DFT results

1. InGa₃C₃ (#187): GGA-PBEsol enthalpy of formation 0.67 eV atom⁻¹